Simulation summary

Calculations on InZr₈ (I4/mmm, tetragonal) with PET-OMat-S (machine-learned potential) yield a heat of formation of -0.1 eV atom⁻¹.

Calculations on RhCsF₆ (R3̄, rhombohedral) with LDA (remark: doubtful: it includes the strain energy of another functional's geometry) yield a heat of formation of -2.0 eV atom⁻¹.

Calculations on Ti₂HfScN₄ (P2/m, monoclinic) with MS2 (remark: doubtful: it includes the strain energy of another functional's geometry) yield a heat of formation of -1.9 eV atom⁻¹.

With PBEsol, we obtain for Cs3La3TeS5 (Cm) a heat of formation of -1.8 eV atom⁻¹.

With r2SCAN, we obtain for Ta6MoW3 (Amm2) a heat of formation of -0.1 eV atom⁻¹.

With r2SCAN+SOC, we obtain for CuLa₂ (Pnnm, orthorhombic) a heat of formation of 0.1 eV atom⁻¹.

With LDA, we obtain for ZnCd₅S₅Se (P3m1, trigonal) a heat of formation of -0.7 eV atom⁻¹.

Calculations on SnCdTe₂ (R3̄m, rhombohedral) with r2SCAN yield a heat of formation of -0.3 eV atom⁻¹.

With SCAN, we obtain for TiPdAg2 (Pmmn) (remark: doubtful: it includes the strain energy of another functional's geometry) a heat of formation of -0.2 eV atom⁻¹.

With PBEsol+D3(BJ), we obtain for Ca₂NaAsO (P4/mmm, tetragonal) (remark: doubtful: it includes the strain energy of another functional's geometry) a heat of formation of -1.8 eV atom⁻¹.

With HSE06, we obtain for HgZn₃Sr₄As₄ (P1, triclinic) a heat of formation of -0.9 eV atom⁻¹.

With r2SCAN, we obtain for FeCa₂BaO₅ (Immm, orthorhombic) a heat of formation of -2.6 eV atom⁻¹.

With LDA, we obtain for SnTiSr₂O₆ (I4/m, tetragonal) a heat of formation of -3.1 eV atom⁻¹.

Calculations on Ti₆CN₅ (R32, rhombohedral) with PBEsol yield a heat of formation of -1.3 eV atom⁻¹.

Calculations on RbK4AgSb2 (R-3m) with vdW-DF3-opt1 yield a heat of formation of -0.5 eV atom⁻¹.

Calculations on Ti2AlO (P63/mmc) with LDA (remark: doubtful: it includes the strain energy of another functional's geometry) yield a heat of formation of -1.8 eV atom⁻¹.

With SCAN, we obtain for PdScAs (F4̄3m, cubic) a heat of formation of -1.2 eV atom⁻¹.

Calculations on AlRbSi (P6₃/mmc, hexagonal) with vdW-DF3-opt2 yield a heat of formation of 0.0 eV atom⁻¹.

Calculations on Al₃InNi₄ (P4/mmm, tetragonal) with PET-OMat-S (machine-learned potential) yield a heat of formation of -0.5 eV atom⁻¹.

Calculations on CrMnTaS₆ (Cm, monoclinic) with r2SCAN (remark: doubtful: it includes the strain energy of another functional's geometry) yield a heat of formation of -1.0 eV atom⁻¹.

With LDA, we obtain for CaAuSi (P-6m2) (remark: doubtful: it relaxed to a cell whose proportions differ from the given one's by over 8%) a heat of formation of -0.7 eV atom⁻¹.

With HSE06, we obtain for ZnHf₄P (I422, tetragonal) (remark: doubtful: it includes the strain energy of another functional's geometry) a heat of formation of -0.6 eV atom⁻¹.

With LDA, we obtain for Sn₂TlRbCl₆ (R3, rhombohedral) (remark: doubtful: it relaxed to a cell whose proportions differ from the given one's by over 8%) a heat of formation of -1.3 eV atom⁻¹.

With r2SCAN, we obtain for RhSb (P2₁3, cubic) a heat of formation of -0.3 eV atom⁻¹.

Calculations on HfSr₂O₄ (Pbam, orthorhombic) with LDA (remark: doubtful: it includes the strain energy of another functional's geometry) yield a heat of formation of -3.5 eV atom⁻¹.

Calculations on In5N2PAs2 (Cm) with r2SCAN yield a heat of formation of -0.1 eV atom⁻¹.

Calculations on PtNiH₆ (R3̄, rhombohedral) with mBEEF yield a heat of formation of 0.2 eV atom⁻¹.

Calculations on Zr2Ti2PbAs (I4mm) with r2SCAN yield a heat of formation of -0.7 eV atom⁻¹.

Calculations on PbAs2S4 (R-3m) with LDA yield a heat of formation of -0.3 eV atom⁻¹.

Calculations on Ag₂IrY₃ (P3̄m1, trigonal) with PBEsol yield a heat of formation of -0.5 eV atom⁻¹.

With PET-OMAD-S (machine-learned potential), we obtain for Ta₅Ge (Cmmm, orthorhombic) a heat of formation of -0.1 eV atom⁻¹.

Calculations on WTa₄N₅ (P6̄m2, hexagonal) with SevenNet-l3i5 (machine-learned potential) yield a heat of formation of -0.9 eV atom⁻¹.